Relaxed structures from a DFT study of interstitial Ag at the Te core of the Frank partial of interstitial type in CdTe (F-43m)

They can include metastable forms and reference structures, such as a clean host or a free molecule. Learned potentials proposed many of the starting structures, and made any amorphous part.

Carriers that the clean core traps (312 Cd and 312 Te atoms, charge -2), relaxed in r2SCAN:
624
Lattice="24.1519 -24.6526 0.0031 23.9229 24.6526 -0.1369 0 0 18.5481" pbc="T T T"
Cd 41.625 2.274 -0.099
Te 25.314 3.315 -0.054
Te 33.542 3.316 -0.067
Cd 28.032 4.234 -0.055
Cd 35.853 5.047 -0.064
Te 19.854 7.139 -0.057
Te 28.056 7.092 -0.092
Cd 22.572 8.01 -0.073
Te 22.671 10.865 -0.091
Cd 25.362 11.794 -0.104
Cd 17.392 12.166 -0.069
Cd 25.492 -22.224 0.003
Te 27.926 -15.608 -0.031
Cd 30.624 -14.764 -0.023
Te 30.625 -11.939 -0.039
Cd 25.309 -10.847 -0.034
Te 33.351 -8.473 -0.047
Te 17.357 -8.404 -0.023
Cd 12.054 -8.13 0.025
Te 25.34 -8.005 -0.038
Cd 36.136 -7.958 -0.022
Cd 19.934 -7.159 -0.034
Cd 28.047 -7.11 -0.036
Cd 6.78 -5.083 0.029
Te 36.078 -5.07 0.018
Te 19.962 -4.301 -0.037
Te 28.1 -4.257 -0.034
Cd 30.842 -3.43 -0.025
Cd 22.633 -3.3 -0.038
Te 6.727 -2.265 0.027
Cd 4.067 -1.371 0.006
Te 30.857 -0.541 0.005
Te 22.614 -0.445 -0.044
Cd 17.042 0.34 -0.038
Cd 33.585 0.349 -0.015
Cd 25.331 0.462 -0.031
Te 3.976 1.448 0.024
Te 17 3.329 0.018
Cd 19.72 4.255 -0.036
Te 9.028 5.273 -0.035
Te 11.841 8.519 0.023
Cd 14.676 8.736 -0.01
Te 14.618 11.623 -0.039
Te 12.205 -5.307 0.056
Cd 11.805 5.755 0.387
Cd 37.72 1.983 1.083
Cd 40.49 -1.376 2.016
Te 43.111 -2.338 2.119
Cd 13.595 -0.986 2.058
Cd 45.478 2.397 2.129
Cd 24.121 23.229 2.15
Te 40.236 -5.8 2.182
Cd 42.988 -5.146 2.17
Te 16.006 -4.673 2.227
Te 40.327 1.408 2.216
Te 8.171 1.599 2.182
Cd 5.461 2.413 2.248
Cd 32.134 4.279 2.247
Te 37.392 4.519 2.237
Cd 39.955 5.764 2.153
Te 23.987 7.083 2.228
Te 32.11 7.182 2.208
Cd 26.683 8.023 2.226
Cd 34.566 8.679 2.156
Te 26.742 10.874 2.208
Te 18.631 11.062 2.249
Te 34.695 11.522 2.176
Cd 21.354 11.855 2.233
Cd 29.405 11.901 2.197
Te 21.404 14.697 2.203
Te 29.469 14.754 2.186
Cd 24.093 15.6 2.195
Cd 16.084 16.034 2.216
Cd 32.057 15.972 2.183
Te 24.099 18.434 2.17
Cd 26.751 19.421 2.174
Te 24.182 -23.255 2.266
Te 21.387 -19.439 2.293
Te 29.196 -19.433 2.281
Cd 24.017 -18.418 2.288
Te 16.012 -16.071 2.308
Te 31.929 -15.722 2.281
Te 23.966 -15.591 2.289
Cd 18.61 -14.903 2.294
Cd 26.633 -14.633 2.289
Te 34.681 -12.282 2.282
Te 18.657 -12.07 2.293
Cd 13.3 -11.771 2.313
Te 26.636 -11.8 2.285
Cd 21.269 -10.923 2.287
Cd 29.348 -10.941 2.291
Te 37.429 -9.041 2.291
Te 13.449 -8.938 2.331
Te 21.311 -8.077 2.283
Te 29.362 -8.099 2.285
Cd 15.949 -7.525 2.27
Cd 32.117 -7.373 2.286
Cd 23.981 -7.077 2.283
Te 8.248 -5.854 2.309
Te 32.136 -4.497 2.294
Te 24.025 -4.227 2.276
Cd 18.558 -3.384 2.283
Cd 26.731 -3.313 2.286
Te 2.831 -2.398 2.322
Cd 8.068 -1.198 2.253
Te 34.884 -0.885 2.349
Te 18.506 -0.507 2.278
Te 26.747 -0.458 2.286
Cd 29.471 0.436 2.319
Cd 21.197 0.484 2.27
Te 21.171 3.344 2.274
Te 29.438 3.302 2.267
Te 12.823 3.973 2.262
Cd 23.9 4.23 2.265
Cd 15.589 4.56 2.288
Cd 7.694 6.12 2.304
Te 15.808 7.481 2.304
Cd 18.553 8.191 2.275
Cd 10.547 9.556 2.348
Cd 13.351 12.732 2.294
Cd 10.815 -4.538 2.391
Cd 34.92 -3.829 2.355
Te 10.868 -1.708 2.604
Cd 37.067 0.019 3.994
Te 39.043 -2.051 4.344
Cd 44.384 -1.414 4.448
Cd 25.473 -22.229 4.538
Cd 38.905 -4.841 4.503
Te 44.277 1.395 4.462
Te 3.959 1.451 4.469
Te 41.384 5.075 4.48
Cd 11.817 5.447 4.453
Te 28.056 7.092 4.549
Te 35.964 7.911 4.477
Cd 22.625 8.02 4.548
Cd 30.729 8.107 4.527
Te 11.811 8.379 4.544
Cd 38.495 9.268 4.492
Te 22.7 10.879 4.542
Te 30.77 10.979 4.516
Cd 25.385 11.806 4.527
Cd 33.304 12.317 4.499
Te 25.433 14.65 4.509
Te 17.37 15.011 4.535
Cd 28.094 15.646 4.502
Cd 20.111 15.709 4.518
Te 20.127 18.532 4.489
Te 28.095 18.482 4.483
Cd 22.809 19.42 4.491
Te 22.859 22.25 4.47
Te 25.295 -19.403 4.602
Cd 20.074 -18.522 4.617
Cd 27.943 -18.435 4.606
Te 20.007 -15.709 4.616
Te 27.935 -15.612 4.598
Cd 30.644 -14.786 4.617
Cd 22.64 -14.653 4.61
Te 14.7 -12.545 4.629
Te 30.631 -11.954 4.605
Te 22.635 -11.819 4.609
Cd 33.402 -11.338 4.647
Cd 17.251 -11.239 4.602
Cd 25.309 -10.848 4.607
Te 9.511 -9.501 4.641
Te 33.352 -8.479 4.611
Te 17.346 -8.394 4.581
Te 25.339 -8.005 4.603
Cd 36.134 -7.955 4.616
Cd 19.931 -7.169 4.601
Cd 28.047 -7.11 4.606
Cd 6.788 -5.08 4.59
Te 19.971 -4.311 4.585
Te 28.098 -4.256 4.607
Cd 14.684 -3.879 4.611
Cd 30.841 -3.431 4.611
Cd 22.639 -3.299 4.591
Te 6.813 -2.26 4.564
Cd 4.15 -1.361 4.609
Te 14.581 -1.028 4.63
Te 30.852 -0.54 4.646
Te 22.626 -0.445 4.581
Cd 17.098 0.448 4.601
Cd 33.579 0.351 4.629
Cd 25.339 0.466 4.6
Cd 41.624 2.274 4.565
Te 25.315 3.319 4.587
Te 33.541 3.318 4.571
Te 17.002 3.377 4.567
Cd 28.033 4.235 4.584
Cd 19.729 4.281 4.588
Cd 35.849 5.057 4.576
Te 8.988 5.179 4.592
Te 19.919 7.162 4.568
Te 14.599 11.604 4.601
Cd 17.365 12.167 4.561
Cd 12.051 -8.163 4.652
Te 12.187 -5.342 4.711
Te 36.079 -5.067 4.659
Cd 14.628 8.69 4.687
Cd 9.142 2.377 4.761
Cd 11.584 -0.871 5.22
Te 11.803 1.92 5.646
Cd 37.708 1.991 5.667
Cd 40.481 -1.377 6.661
Te 40.226 -5.813 6.821
Cd 42.975 -5.152 6.811
Te 43.101 -2.343 6.764
Te 7.542 1.351 6.801
Cd 45.553 2.388 6.761
Cd 39.946 5.768 6.792
Te 32.107 7.18 6.849
Cd 34.564 8.676 6.801
Te 34.693 11.518 6.82
Cd 29.395 11.879 6.836
Te 29.437 14.726 6.826
Te 21.444 14.766 6.839
Cd 24.136 15.64 6.83
Cd 32.017 15.931 6.819
Te 24.133 18.467 6.807
Cd 26.792 19.445 6.806
Cd 24.149 23.247 6.771
Te 24.27 -23.233 6.894
Te 21.392 -19.449 6.93
Te 29.219 -19.383 6.923
Cd 24.014 -18.421 6.92
Te 31.966 -15.724 6.918
Te 23.974 -15.594 6.924
Cd 18.602 -14.891 6.929
Cd 26.644 -14.643 6.922
Te 34.689 -12.451 6.922
Te 18.644 -12.057 6.927
Te 26.638 -11.807 6.921
Cd 21.261 -10.922 6.926
Cd 29.349 -10.948 6.926
Te 37.411 -9.059 6.928
Te 21.303 -8.074 6.923
Te 29.367 -8.102 6.922
Cd 15.969 -7.599 6.921
Cd 32.119 -7.355 6.927
Cd 23.974 -7.073 6.919
Te 8.122 -5.91 6.943
Te 16.093 -4.754 6.893
Te 32.143 -4.483 6.932
Te 24.014 -4.223 6.917
Cd 18.597 -3.365 6.903
Cd 26.722 -3.312 6.923
Te 2.869 -2.373 6.918
Cd 8.08 -1.42 6.948
Te 18.547 -0.495 6.896
Te 26.736 -0.457 6.928
Cd 21.225 0.491 6.897
Te 40.295 1.406 6.859
Cd 4.987 2.466 6.878
Te 29.435 3.301 6.907
Te 21.165 3.35 6.905
Cd 23.892 4.237 6.903
Cd 32.133 4.278 6.887
Te 37.39 4.508 6.871
Cd 15.791 4.597 6.898
Te 13.172 5.483 6.88
Cd 7.774 6.125 6.938
Te 23.982 7.088 6.882
Te 16.076 7.657 6.919
Cd 26.678 8.017 6.87
Cd 18.756 8.37 6.897
Te 26.732 10.867 6.851
Te 18.716 11.211 6.882
Cd 21.442 11.937 6.864
Cd 13.325 12.717 6.923
Cd 16.067 16.017 6.856
Te 16.007 -16.068 6.951
Cd 13.301 -11.783 6.951
Te 13.446 -8.954 6.968
Cd 10.669 -4.633 6.992
Cd 34.928 -3.814 6.994
Te 34.91 -0.867 6.985
Cd 29.462 0.435 6.958
Cd 10.669 9.316 6.998
Te 10.706 -1.944 7.585
Te 11.651 1.7 8.403
Cd 37.068 0.033 8.678
Te 14.584 -0.96 8.777
Te 39.037 -2.055 8.987
Cd 8.96 2.342 8.966
Cd 38.904 -4.846 9.144
Cd 14.676 -3.784 9.144
Cd 44.405 -1.416 9.078
Te 44.295 1.393 9.075
Cd 11.85 4.551 9.1
Te 41.388 5.075 9.112
Te 35.967 7.904 9.117
Cd 14.517 8.636 9.131
Cd 38.491 9.275 9.136
Cd 33.302 12.325 9.14
Cd 28.085 15.635 9.149
Te 20.128 18.529 9.125
Te 28.076 18.469 9.137
Cd 22.811 19.423 9.122
Te 22.884 22.254 9.092
Te 25.286 -19.398 9.244
Cd 20.076 -18.519 9.248
Cd 27.934 -18.433 9.238
Te 20.006 -15.706 9.245
Te 27.938 -15.61 9.242
Cd 30.655 -14.8 9.233
Cd 22.642 -14.657 9.241
Te 30.637 -11.963 9.237
Te 22.635 -11.823 9.241
Cd 33.416 -11.366 9.219
Cd 25.309 -10.85 9.237
Te 33.352 -8.5 9.234
Te 17.354 -8.409 9.25
Te 25.337 -8.007 9.235
Cd 19.928 -7.156 9.241
Cd 28.044 -7.11 9.236
Te 19.958 -4.298 9.24
Te 28.097 -4.257 9.24
Cd 30.839 -3.43 9.249
Cd 22.629 -3.296 9.237
Te 22.611 -0.441 9.232
Cd 17.051 0.363 9.223
Cd 25.327 0.466 9.245
Cd 41.643 2.276 9.174
Te 17.003 3.35 9.224
Te 25.307 3.319 9.225
Te 33.541 3.316 9.21
Cd 28.026 4.234 9.223
Cd 19.713 4.275 9.217
Cd 35.854 5.045 9.214
Te 9.024 5.151 9.23
Te 28.053 7.092 9.193
Te 19.922 7.158 9.222
Cd 22.625 8.017 9.217
Cd 30.726 8.107 9.169
Te 22.697 10.876 9.186
Te 30.77 10.98 9.157
Te 14.575 11.565 9.223
Cd 25.382 11.8 9.175
Cd 17.336 12.147 9.197
Te 25.425 14.644 9.154
Te 17.361 14.996 9.176
Cd 20.101 15.703 9.158
Cd 25.429 -22.224 9.263
Te 14.691 -12.538 9.28
Cd 17.252 -11.254 9.255
Te 9.514 -9.495 9.272
Cd 12.066 -8.169 9.301
Cd 36.131 -7.961 9.253
Te 12.222 -5.36 9.294
Cd 6.771 -5.104 9.289
Te 36.077 -5.074 9.294
Te 6.699 -2.294 9.277
Cd 4.055 -1.37 9.277
Te 30.853 -0.54 9.28
Cd 33.58 0.349 9.26
Te 3.903 1.445 9.263
Te 11.763 8.138 9.288
Cd 37.732 1.98 10.37
Cd 40.493 -1.377 11.291
Cd 13.618 -0.98 11.293
Cd 42.986 -5.149 11.447
Te 43.115 -2.341 11.395
Cd 45.484 2.394 11.415
Cd 39.96 5.764 11.43
Cd 34.564 8.682 11.435
Cd 10.627 9.452 11.446
Te 24.1 18.436 11.447
Cd 24.119 23.231 11.432
Cd 29.349 -10.946 11.546
Cd 15.947 -7.545 11.548
Te 40.235 -5.809 11.46
Te 16.012 -4.696 11.505
Cd 8.02 -1.274 11.526
Cd 21.191 0.489 11.546
Te 40.345 1.408 11.488
Te 7.918 1.514 11.471
Cd 5.265 2.432 11.532
Te 21.152 3.348 11.545
Te 29.435 3.303 11.543
Cd 23.885 4.228 11.544
Cd 32.132 4.28 11.523
Te 37.397 4.519 11.513
Cd 15.659 4.574 11.501
Cd 7.742 6.121 11.515
Te 23.986 7.081 11.539
Te 32.109 7.182 11.488
Te 15.814 7.486 11.501
Cd 26.682 8.021 11.516
Cd 18.55 8.198 11.507
Te 26.741 10.872 11.494
Te 18.628 11.066 11.509
Te 34.692 11.526 11.46
Cd 21.35 11.857 11.493
Cd 29.404 11.899 11.476
Cd 13.338 12.716 11.528
Te 21.401 14.699 11.475
Te 29.466 14.752 11.464
Cd 24.09 15.602 11.467
Cd 16.075 16.023 11.491
Cd 32.052 15.972 11.454
Cd 26.754 19.42 11.452
Te 24.19 -23.252 11.567
Te 21.386 -19.441 11.569
Te 29.214 -19.407 11.553
Cd 24.014 -18.42 11.564
Te 16.014 -16.071 11.587
Te 31.959 -15.725 11.557
Te 23.967 -15.593 11.562
Cd 18.61 -14.901 11.569
Cd 26.635 -14.636 11.552
Te 34.684 -12.364 11.566
Te 18.655 -12.068 11.57
Cd 13.296 -11.765 11.604
Te 26.636 -11.802 11.556
Cd 21.267 -10.923 11.56
Te 37.42 -9.057 11.565
Te 13.437 -8.931 11.637
Te 21.307 -8.076 11.556
Te 29.361 -8.103 11.554
Cd 32.117 -7.378 11.551
Cd 23.977 -7.076 11.554
Te 8.233 -5.854 11.583
Cd 10.816 -4.57 11.598
Te 32.134 -4.502 11.566
Te 24.021 -4.226 11.55
Cd 34.917 -3.836 11.629
Cd 18.551 -3.379 11.558
Cd 26.727 -3.313 11.558
Te 2.832 -2.398 11.603
Te 34.878 -0.892 11.622
Te 18.498 -0.5 11.553
Te 26.742 -0.457 11.561
Cd 29.467 0.438 11.593
Te 12.923 3.966 11.633
Te 10.848 -1.734 11.733
Cd 37.062 0.016 13.259
Te 39.04 -2.053 13.614
Cd 44.387 -1.418 13.725
Te 44.287 1.391 13.749
Cd 11.788 5.526 13.652
Cd 30.628 -14.774 13.842
Cd 38.903 -4.843 13.775
Te 3.951 1.437 13.833
Cd 41.634 2.271 13.842
Te 33.543 3.318 13.844
Cd 35.85 5.059 13.85
Te 41.388 5.071 13.756
Te 19.853 7.14 13.843
Te 28.056 7.091 13.835
Te 35.967 7.913 13.752
Cd 22.571 8.01 13.839
Cd 30.728 8.112 13.808
Te 11.832 8.353 13.847
Cd 14.643 8.696 13.816
Cd 38.496 9.273 13.769
Te 22.672 10.866 13.814
Te 30.771 10.985 13.796
Cd 25.363 11.796 13.804
Cd 17.365 12.145 13.826
Cd 33.301 12.334 13.779
Te 25.423 14.641 13.783
Te 17.364 14.988 13.811
Cd 28.086 15.64 13.779
Cd 20.105 15.694 13.794
Te 20.124 18.518 13.765
Te 28.099 18.479 13.763
Cd 22.807 19.411 13.77
Te 22.861 22.242 13.751
Cd 25.467 -22.235 13.857
Te 25.298 -19.407 13.877
Cd 20.076 -18.522 13.894
Cd 27.942 -18.432 13.867
Te 20.008 -15.709 13.889
Te 27.926 -15.61 13.873
Cd 22.641 -14.653 13.881
Te 14.702 -12.54 13.914
Te 30.626 -11.946 13.873
Te 22.634 -11.82 13.88
Cd 33.399 -11.343 13.885
Cd 17.253 -11.235 13.882
Cd 25.308 -10.848 13.873
Te 9.507 -9.48 13.92
Te 33.352 -8.486 13.878
Te 17.344 -8.391 13.868
Cd 12.032 -8.104 13.94
Te 25.338 -8.005 13.874
Cd 36.135 -7.963 13.887
Cd 19.93 -7.168 13.876
Cd 28.045 -7.11 13.872
Cd 6.796 -5.089 13.885
Te 36.078 -5.075 13.933
Te 19.966 -4.31 13.86
Te 28.097 -4.256 13.878
Cd 14.679 -3.906 13.875
Cd 30.839 -3.43 13.88
Cd 22.635 -3.299 13.866
Te 6.814 -2.266 13.885
Cd 4.141 -1.38 13.897
Te 14.57 -1.057 13.884
Te 30.851 -0.54 13.917
Te 22.619 -0.444 13.857
Cd 17.089 0.433 13.879
Cd 33.577 0.352 13.9
Cd 25.335 0.464 13.877
Cd 9.001 2.385 13.903
Te 25.309 3.316 13.863
Te 16.975 3.369 13.862
Cd 28.028 4.234 13.86
Cd 19.715 4.256 13.869
Te 8.98 5.186 13.869
Te 14.593 11.588 13.858
Te 12.132 -5.274 14
Te 11.746 1.806 14.301
Cd 11.547 -1.04 14.355
Cd 37.708 1.991 14.926
Cd 40.479 -1.379 15.931
Te 43.097 -2.349 16.036
Te 40.223 -5.818 16.093
Cd 42.973 -5.158 16.083
Te 40.29 1.403 16.127
Cd 45.557 2.387 16.052
Te 37.391 4.504 16.143
Cd 39.947 5.764 16.065
Te 32.114 7.182 16.123
Cd 26.66 8.019 16.145
Cd 34.568 8.685 16.073
Te 26.725 10.869 16.124
Te 34.697 11.528 16.092
Cd 21.356 11.854 16.135
Cd 29.391 11.893 16.111
Te 21.408 14.697 16.111
Te 29.449 14.745 16.101
Cd 24.099 15.599 16.103
Cd 16.069 16.012 16.127
Cd 32.029 15.971 16.1
Te 24.123 18.434 16.081
Cd 26.781 19.424 16.086
Cd 24.151 23.242 16.052
Te 24.273 -23.238 16.209
Te 21.396 -19.45 16.206
Te 29.211 -19.39 16.197
Cd 24.019 -18.423 16.195
Te 16.012 -16.072 16.223
Te 31.912 -15.702 16.188
Te 23.97 -15.596 16.199
Cd 18.605 -14.891 16.203
Cd 26.636 -14.637 16.194
Te 34.69 -12.417 16.188
Te 18.649 -12.057 16.203
Cd 13.297 -11.755 16.224
Te 26.632 -11.803 16.194
Cd 21.265 -10.922 16.2
Cd 29.338 -10.939 16.188
Te 37.414 -9.069 16.202
Te 13.435 -8.921 16.244
Te 21.307 -8.074 16.195
Te 29.364 -8.096 16.192
Cd 15.968 -7.583 16.205
Cd 32.115 -7.349 16.187
Cd 23.977 -7.074 16.192
Te 8.163 -5.857 16.237
Te 16.074 -4.736 16.184
Te 32.142 -4.479 16.202
Te 24.016 -4.224 16.189
Cd 18.593 -3.374 16.179
Cd 26.724 -3.315 16.196
Te 2.867 -2.39 16.21
Cd 8.077 -1.391 16.246
Te 18.532 -0.502 16.178
Te 26.739 -0.46 16.2
Cd 29.464 0.434 16.232
Cd 21.216 0.481 16.175
Te 7.69 1.419 16.166
Cd 5.082 2.452 16.195
Te 21.157 3.341 16.187
Te 29.438 3.3 16.178
Cd 23.887 4.23 16.179
Cd 32.135 4.279 16.158
Cd 15.859 4.536 16.246
Cd 7.732 6.156 16.179
Te 23.959 7.083 16.157
Te 15.805 7.493 16.183
Cd 18.569 8.202 16.165
Cd 10.562 9.373 16.171
Te 18.628 11.067 16.152
Cd 13.338 12.708 16.183
Cd 10.693 -4.517 16.336
Cd 34.928 -3.815 16.264
Te 34.909 -0.868 16.254
Te 12.945 4.744 16.418
Te 10.753 -1.761 16.865
Te 12.006 2.17 17.035
Cd 37.07 0.035 17.937
Te 14.535 -0.906 18.077
Cd 9.22 2.518 18.21
Te 39.036 -2.053 18.259
Cd 44.4 -1.42 18.349
Te 44.276 1.389 18.349
Cd 38.904 -4.843 18.414
Cd 14.66 -3.74 18.427
Te 41.387 5.074 18.386
Te 35.971 7.905 18.386
Cd 30.727 8.112 18.437
Cd 38.494 9.276 18.403
Te 30.771 10.985 18.426
Cd 33.302 12.332 18.41
Te 25.42 14.639 18.425
Te 17.376 15.005 18.447
Cd 28.082 15.636 18.422
Cd 20.118 15.704 18.43
Te 20.13 18.526 18.396
Te 28.089 18.473 18.413
Cd 22.813 19.416 18.392
Te 22.877 22.245 18.365
Te 25.294 -19.401 18.518
Cd 20.076 -18.52 18.521
Cd 27.938 -18.43 18.518
Te 20.007 -15.707 18.52
Cd 22.641 -14.656 18.517
Te 14.697 -12.537 18.54
Te 22.636 -11.822 18.516
Cd 33.394 -11.329 18.481
Cd 17.255 -11.248 18.529
Te 9.517 -9.484 18.545
